DFT results

[HSE06] ordered Sc0.2In0.6Al0.2N in R3m, no. 160, +2% uniaxial strain along [1-100]: unit cell dimension a = 3.466 Å, length of lattice vector c = 41.95 Å, density ρ = 5.633 g cm⁻³, average nearest-neighbour interatomic distance = 2.062 Å, shortest Al–neighbor distance in the first coordination shell = 1.875 Å, largest Al–ligand distance in the first coordination shell = 2.089 Å